Calculated properties

Within DFT (r2SCAN), Si: silicon with 1 As and 2 Ga added, and 1 Si removed, structure aebfbc is found to have an energy relative to the starting structure of -0.34 eV.
Within DFT (r2SCAN), HfO2: monoclinic HfO2 with 1 O and 4 H added, in charge state +2, structure b46388 is found to have an energy relative to the starting structure of -0.24 eV.